| formula | case | functional | remark | result |
|---|---|---|---|---|
| an S vacancy near the interface of amorphous SiO2 on monolayer MoS2 | 1.5 Å into the monolayer MoS2 from interface 2, at a site bonded to 3 Mo | r²SCAN+rVV10 | one site in one model; one charge is only metastable; the defect moves or rebonds away from this site; not converged with the cell's size; the same calculation in HSE06 missed its lab check | (+1/0) charge transition level above the VBM of monolayer MoS₂ -0.03 eV |
| Cl on S's site with added H near the interface of amorphous HfO2 on monolayer MoS2 | interface 1, 1.3 Å deep in the monolayer MoS₂ | TASK | one site in one model; one charge is only metastable; the same calculation in HSE06 missed its lab check | (+1/0) charge transition level above the VBM of monolayer MoS₂ 1.87 eV; (0/-1) charge transition level above the VBM of monolayer MoS₂ 2.30 eV; (-1/-2) charge transition level above the VBM of monolayer MoS₂ 2.36 eV |
| Mo vacancy near the interface of h-BN on monolayer MoS2 | 3.1 Å into monolayer MoS₂ from interface 2, site bonded to 6 S | TASK | one site in one model; one charge is only metastable; the carrier is trapped on other atoms nearby; not converged with the cell's size; a broken-symmetry spin state; the same calculation in HSE06 missed its lab check | (+2/+1) charge transition level above the VBM of monolayer MoS₂ -0.44 eV; (+1/0) charge transition level above the VBM of monolayer MoS₂ -0.03 eV |
| O(Al)2 dangling-bond defect near the a-Al₂O₃/ML-MoS₂ interface | 2.0 Å from interface 2 on the amorphous Al₂O₃ side | HSE06+D3(BJ) | one site in one model; this method missed its lab check | (0/-1) charge transition level above the VBM of monolayer MoS₂ 0.56 eV |